Simulation summary

crystal & space group & method & optical absorption per unit volume of a small spherical particle in water between 400 and 700 nm [μm²/μm³] & optical absorption per unit volume of a small spherical particle in water between 700 and 1350 nm [μm²/μm³] \\
\hline
LaSnGe & Cmcm & r2SCAN & 18 & 4.2 \\
TaFe & Pm-3m & r2SCAN & 10 & 5.0 \\
Mg$_{3}$Rh$_{2}$In$_{2}$ & R-3m & r2SCAN & 19 & 6.7 \\
Ba$_{2}$Pd$_{2}$Al & C2/c & r2SCAN & 27 & 6.3 \\